Calculated properties

We ran CCSD(T)//ωB97X-D3(BJ) on the gas-phase dissociation WOS2 → WOS + S (remark: not checked against measurements; some of this molecule's thresholds have a large triples correction; a ground state's spin is unsure) and found that its bond dissociation energy at 0 K is 4.68 eV.